formula  space group  method  result
YAg4In  F-43m  r2SCAN  mean net atomic charge of Y from Bader analysis 1.71 e; mean net atomic charge of Ag from Bader analysis -0.38 e; mean net atomic charge of In from Bader analysis -0.19 e
Cs2AgCdCl5  Cmc21  r²SCAN+rVV10  conduction-band density-of-states effective mass 0.47 mₑ; conduction-band effective DOS at 300 K 8.2e+18 cm^-3; energy separation between the two lowest conduction bands 0.49 eV; effective mass of a hole (m*_h) 4.7 mₑ; density-of-states mass m_d* for holes 5.7 mₑ; hole effective density of states (Nv) at 300 K 3.4e+20 cm^-3
Ca2Au3Al4Ge  P-4m2  r2SCAN  ε″ (interband, 0.5 eV) 83; ε″ (interband, 0.75 eV) 48; ε″ (interband, 1 eV) 36; ε″ (interband, 1.25 eV) 27; ε″ (interband, 1.5 eV) 20; ε″ (interband, 2 eV) 13
Ru5CuAl6  No. 71  r2SCAN  number of 4d electrons per ruthenium atom in filled states 7.7; DOS-weighted average of E − E_F over occupied Ru 4d states -2.12 eV; number of 3d electrons per copper atom in filled states 9.7; DOS-weighted average of E − E_F over occupied Cu 3d states -3.44 eV; number of 3p electrons per aluminum atom in filled states 2.0; DOS-weighted average of E − E_F over occupied Al 3p states -3.82 eV
La6IrGa2  No. 38  r2SCAN  electric field gradient (EFG) V_zz at gallium nuclei -0.91 ×10²¹ V/m²; η of the EFG at Ga 0.66; magnitude of e²qQ/h at the Ga site 3.78 MHz; highest zero-field quadrupole resonance frequency of the Ga nuclei 2.02 MHz
CuCr2S4  No. 62  r2SCAN  plasma frequency ω_p 1.11 eV; RMS Fermi velocity 1.24 ×10⁵ m/s; ρ_0λ product 53.8 ×10⁻¹⁶ Ω m²; lowest plasma frequency ω_p 0.89 eV; largest principal value of ω_p 1.28 eV; resistivity–mean free path product along the best axis 41.7 ×10⁻¹⁶ Ω m²
Ca4ZrTi3Si4O20  No. 2  r2SCAN  electron effective mass at 14° from the b axis 3.8 mₑ; electron eff. mass (19° off the (100) normal) 5.2 mₑ; electron effective mass m_e* at 17° from c 12 mₑ
Sc6AgZn5  No. 65  r2SCAN  worst-axis ρ_0λ 16.2 ×10⁻¹⁶ Ω m²
KNaHgS2  No. 67  r²SCAN+rVV10  volume per atom 26.7 Å³ per atom
Mn2Ir5SnB2  P4/mbm  r2SCAN  DOS at E_F with SOC 0.17 per eV per atom
RbFeNpN3  No. 2  r2SCAN  net spin moment 0.00 μB/atom
Na2YMoO4(PO4)  No. 73  r2SCAN  enthalpy of formation -2.71 eV/atom
Pb5I2F8  No. 160  GW (G₀W₀@r²SCAN)  calculated E_g 4.57 eV
SrGeO3  No. 15  r²SCAN shifted to the HSE06 gap  static refractive index n(0) 1.72; electronic part of the relative permittivity (ε_el) 2.97; index of refraction at 589 nm 1.75; Δn(λ → ∞) 0.039; refractive-index anisotropy at 589 nm 0.039; Abbe no. 48
YPtSi  No. 187  r2SCAN  ε″ (interband, 3 eV) 3.5; ε″ (interband, 5 eV) 9.0
Ca4IrAu  No. 15  r2SCAN  real part of the dielectric function at 633 nm -6.0; dielectric loss factor ε″ at 633 nm wavelength 12
Ag6InF12  No. 148  r2SCAN  hole effective mass in the ab plane 7.9 mₑ; hole mass parallel to the c-axis 12 mₑ
MgAg3Au2  No. 65  r2SCAN  calculated E_g 0.00 eV
AlGeF5  No. 71  r2SCAN  volume per atom 13.3 Å³ per atom
Zr3Pt2AuAl3  P-62m  r2SCAN  mean net atomic charge of Zr from Bader analysis 1.71 e; mean net atomic charge of Pt from Bader analysis -3.23 e; mean net atomic charge of Au from Bader analysis -3.34 e; mean net atomic charge of Al from Bader analysis 1.55 e
MgZnMnO4  No. 74  r²SCAN+U  compression modulus 169 GPa
Rb2AuAs  No. 63  r²SCAN+rVV10  elastic shear modulus 9.4 GPa; Young's modulus E 24.6 GPa; ν 0.32; theoretical density 5.78 g/cm3; bulk modulus B 21.5 GPa; universal elastic anisotropy index 2.3
CoNb3(PO4)6  No. 1  r²SCAN+U  number of 3d electrons per cobalt atom in filled states 6.7; normalized first moment of the occupied Co 3d projected density of states about the VBM -4.62 eV; number of 4d electrons per niobium atom in filled states 2.5; normalized first moment of the occupied Nb 4d projected density of states about the VBM -4.68 eV; number of 3p electrons per phosphorus atom in filled states 1.0; normalized first moment of the occupied P 3p projected density of states about the VBM -5.18 eV
Rh2CoGa  No. 225  r²SCAN+SOC  spin part of the magnetisation 0.66 T